Computed values

With LDA, we obtain for a bilayer of MoSSe (S-Mo-Se from the bottom) on MoSe2 in AbA AbA stacking (stacking written from the bottom layer up, anion sites capitalized, lattice mismatch fully accommodated by strain) (remark: not checked against measurements) an energy relative to AbA BcB stacking of 81.63 meV per unit cell, an interlayer distance between facing atomic planes of 3.709 Å and a potential step (top vacuum minus bottom vacuum) of 639.9 mV.

Calculations on SiH2(NHtBu)2 adsorbed on bare NiSi(010), in the setting Pnma, whose b is the shortest axis (undissociated, 0.44 molecules/nm²) with r²SCAN+rVV10 (remark: the thin slab distorts; the surface is metastable, as it has a lower form) yield a substrate deformation energy E_def,sub of 0.39 eV, an adsorbate distortion energy of 1.78 eV, an interaction energy (E_int) of the distorted fragments, adsorbate and surface of -4.57 eV and an E_c^nl contribution to E_ads of -0.81 eV.

With r²SCAN+rVV10, we obtain for an isolated slab with 5 metal-atom layers built from bulk P42/nmc HfO2 in the (101) orientation (indices for (a, b, c) = (3.6, 3.6, 5.2) Å, 2 H2O(ads) per 45 Å² on each side) (remark: this method missed its lab check; it may have no barrier to the lower form; only metastable) a surface energy σ (mean of both faces, relative to the crystal and free H2O at 0 K) of 0.41 J/m^2 and an adsorption energy per H2O relative to the bare film (negative if favorable) of -1.604 eV.

Calculations on O-site N in amorphous In-Zn mixed oxide ([In]:[Zn] = 1:1) (O site with d(O–Zn) = 1.93 Å and d(O–In) = 2.11, 2.13, 2.62 Å in the defect-free cell) with DD-PBE0 (remark: a learned potential made the glass; not checked against measurements, and a related check on crystals missed; a single hole may be bound too weakly; one site in one model) yield a defect correlation energy U_eff of 0.04 eV.

Calculations on HCOOH on Cl/Mo(110) at an Cl precoverage of 8.0 atoms/nm² (supercell area of 1.12 nm²) with optB88-vdW//rev-vdW-DF2 (remark: the same calculation in rev-vdW-DF2 missed its lab check on clean surfaces) yield an adsorption energy, with more negative values meaning stronger binding of -0.46 eV and an adsorption energy penalty vs. the clean surface (positive = weaker binding) of 1.26 eV.

Calculations on interstitial H in amorphous In-Ga-O with an In/Ga atomic ratio of 2/1 (average over samples) with HSE06 (remark: a learned potential made the glass; not checked against measurements; the RPA puts such levels lower in energy; some of its traps are shallow in r2SCAN, and may ionise in a larger cell) yield a thermodynamic (+1/-1) level measured downwards from the conduction band minimum, with the site optimized separately for each charge state of -0.81 eV.

Calculations on a Zn atom (with a share of the trapped electrons; neighbours O at 1.88 and 2.07 Å; nearest metal Zn at 2.54 Å; 4.51 Å from the defect) at interstitial H (charge -1; as a hydroxyl; nearest metals Zn at 2.4 Å, Zn at 2.4 Å, Zn at 2.6 Å, Zn at 2.6 Å and Zn at 3.3 Å) in amorphous Ga-Zn-O with Ga:Zn = 1:5 with LAK ΔSCF on r²SCAN geometries (remark: not checked against measurements; a learned potential made the glass; it may ionize in a larger cell; metals trap two of the electrons, and in HSE06 such forms are almost never as stable as charge +1; includes a lasting rearrangement of the glass; without the cell's charged background, about 0.2 eV higher per unit of positive charge) yield a ΔBE(Zn 2p) relative to the Zn mean in the defect-free film of 0.19 eV.

With RPBE on r²SCAN+rVV10 geometries, we obtain for one Ca atom on free-standing monolayer 1H-WS2 with one W vacancy (remark: not checked against measurements; leaving the opening costs more) a cross-layer diffusion barrier from the global-minimum site of 1.63 eV.

With one-shot HSE06 on r²SCAN+rVV10 orbitals and geometries, we obtain for a free-standing (001) film of 3 cation layers cut from polar orthorhombic (Pca21) ZrO2 (polar axis c, with 1 × (OH⁻ added on the positive face and H⁺ added on the negative face) per 27 Å² cell) (remark: not checked against measurements; sensitive to the arrangement of H; the k-mesh can miss a band edge) an ionization potential (IP) on the positive-polarization side of 6.98 eV, an ionization potential of the negatively polarized surface of 7.22 eV, a P+ surface electron affinity of 2.22 eV, a P− surface electron affinity of 2.46 eV and a calculated E_gap (counting any surface states) of 4.76 eV.

Calculations on OH adsorbed on Al-terminated γ-TiAl(110) with r²SCAN+rVV10//rev-vdW-DF2 (remark: the same calculation in rev-vdW-DF2 missed its lab check; the slab's lower magnetic state isn't used) yield a formation energy with H2O(g) and H2(g) as reference states of -1.33 eV.

With optB88-vdW//PBE0-D3(BJ), we obtain for the gas-phase reaction AlI → Al + I (remark: not checked against measurements) a molar reaction enthalpy at 298 K of 350.0 kJ/mol.

With transition-state theory on r²SCAN+rVV10, we obtain for RuO4 adsorbed on a full inhibitor layer of butanethiol (bound by BuSH → C4H9S* + ½ H2; 6.1 per nm²) on bare Cu(111) (1.48 nm² cell, gas at 10 Pa) (remark: not checked against measurements; the adsorbed precursor is ionized, so this holds only at about one per cell; with estimated vibrations) a lg θ_eq for molecular adsorption at 250 °C, with no reactions considered of -3.6.

Calculations on the NbF4 + HF abstraction channel of the gas-phase H + NbF5 reaction with transition-state theory with Eckart tunneling on r²SCAN-D4//ωB97X-D3(BJ) (remark: not checked against measurements) yield a log10 k_HPL at 100 °C (k in cm³/molecule/s) of -16.4, a log10 k_HPL at 200 °C (k in cm³/molecule/s) of -15.1, a log10 k_HPL at 300 °C (k in cm³/molecule/s) of -14.3 and a log10 k_HPL at 400 °C (k in cm³/molecule/s) of -13.7.

With r²SCAN-D4//ωB97X-D3(BJ), we obtain for the gas-phase dissociative ionization e⁻ + Cu(acac)(C2H4) → Cu(C2H4)⁺ + acac + 2 e⁻ (acac: acetylacetonato) (remark: not checked against measurements) a thermochemical threshold at 0 K of 11.11 eV.

Calculations on an O atom (neighbours Zn at 1.92 Å (which has 4 O), Zn at 1.97 Å (4 O), Zn at 1.98 Å (4 O), Zn at 1.99 Å (4 O)) in amorphous In-Ga-Zn oxide (In:Ga:Zn = 1:1:4) (defect-free, quenched sample 2, 1 eV broadening, energy scale calibrated to ZnO's measured peak) with r²SCAN with half a core hole (remark: such values missed their lab check; a learned potential made the glass) yield an O K-edge XANES onset energy at σ = 0.25 Mb of 532.21 eV, a normalized first moment of the O K-edge XAS spectrum over 528–548 eV of 538.98 eV, an E_peak (O K-edge XAS, peak 1 of 3) of 536.6 eV, an O K-edge NEXAFS peak energy (2nd peak out of 3) of 538.7 eV and an energy position of peak 3 of 3 in the O K-edge absorption spectrum of 542.3 eV.

With HSE06 ΔSCF on r²SCAN+rVV10 geometries, we obtain for a C atom (bonded to H and 2 C) of intact adsorbed acetylacetone (enol) on bare MgO(100) (coverage 0.71 per nm²) (remark: not checked against measurements; at best metastable, as a reacted form is lower; less sure, as electrons probably drifted into a level that the hole pulls down) a C 1s BE shift (ref. C bound to H and 2 C in Hacac vapor) of -0.12 eV.

With LAK on r²SCAN geometries, we obtain for an O atom (bonded to 2 In and 2 Zn; 3.87 Å from the defect) at an O vacancy holding one H (charge +1; as H on metal; the missing O was bonded to 3 In and 1 Zn; nearest metals Zn at 2.2 Å, In at 2.2 Å, In at 2.3 Å, In at 2.3 Å and Zn at 3.4 Å) in amorphous In-Zn-O with In:Zn = 2:1 (remark: such values missed their lab check; a learned potential made the glass) a ¹⁷O NMR quadrupolar coupling parameter C_Q of 1.81 MHz.

With scalar-relativistic PBE0, we obtain for an isolated neutral He–Al atom pair (lowest-energy electronic solution found, vs. two non-interacting atoms) (remark: not checked against measurements) a pair potential V(r) at r = 0.25 Å of 429.8 eV, a pair potential V(r) at r = 0.3 Å of 301.6 eV, a pair potential V(r) at r = 0.35 Å of 224.4 eV, a pair potential V(r) at r = 0.4 Å of 173.7 eV, a pair potential V(r) at r = 0.45 Å of 136.5 eV and a pair potential V(r) at r = 0.5 Å of 107.5 eV.

With HSE06, we obtain for Zr_i migration in zinc-blende Si0.5Ge0.5 (F-43m) (an ordered alloy, path: the lowest for long-range travel, charge +1) (remark: a change of spin could lower the barrier; not checked against measurements) a ΔP_min, lowest principal value of the transition-state elastic dipole tensor less the orientational average of the ground-state one (P > 0 for expansion) of -1.5 eV, an intermediate principal value of the saddle-point elastic dipole tensor relative to the orientation-averaged ground state (positive = expansive) of 7.5 eV and a maximum eigenvalue of the elastic dipole difference P_saddle − ⟨P_gs⟩, with ⟨ ⟩ the average over orientations (positive = expansive) of 10.9 eV.

With LDA, we obtain for anatase TiO2 co-doped with 1 Sc and 1 Ta on Ti sites per 8 formula units (most stable configuration found, cell and ions fully relaxed, P-42m symmetry, ideal anatase axes (a ≤ b), single-domain response at fixed strain, T = 0 K) (remark: the same calculation in r2SCAN+rVV10 missed its lab check) an isotropic average of the static dielectric tensor of 50.6, a zero-frequency relative permittivity along a of 65.2, an ε_b(0) of 65.2 and a static relative permittivity along the c axis of 21.5.

Calculations on AlCl3 adsorbate on OH/NH-terminated β-Si3N4(0001) (6.0 OH nm⁻², 6.0 NH nm⁻²) (undissociated, 0.67 molecules/nm²) with ωB97M-V//r²SCAN+rVV10 (remark: not checked against measurements; the surface is metastable, as it has a lower form; a bond of the surface opens) yield an adsorption energy per half Al2Cl6 molecule consumed, free Al2Cl6 as reference of -1.56 eV.

Calculations on an N atom (bonded to 2 C and Si, and to Al of the surface) of intact adsorbed SiH(NMe2)3 on amorphous Al2O3 surface at a coverage of 7.2 F atoms per nm² (adsorbed at a surface density of 0.90 × 10¹⁴ per cm²) with PBEsol ΔSCF on r²SCAN+rVV10 geometries (remark: not checked against measurements; one small patch, and a learned potential made the glass; the surface is metastable, as it has a lower form) yield a N 1s binding energy shift with respect to N bound to 2 C and one Si in gaseous tris(dimethylamino)silane of 2.14 eV.

With ωB97M-V//ωB97X-D3(BJ), we obtain for the reaction La(SH)(g) + e⁻ → La(g) + SH⁺(g) + 2e⁻ (remark: not checked against measurements; spin-contaminated; an atom's spin-orbit lowering may be too small) a thermochemical threshold at 0 K of 14.18 eV.

Calculations on gaseous PtCl3⁺ (singlet, cation of: platinum trichloride) with ωB97X-D3(BJ) yield a zero-point vibrational energy (ZPVE) of 0.107 eV.